Ta2WTiSe8 (P-6m2); rev-vdW-DF2; electronic density of states near the Fermi level (within about 0.4 eV): 0.490 states/eV per atom